DFT-r2SCAN run on ThRu3C (space group Pm-3m) finished: formation energy = -0.3 eV per atom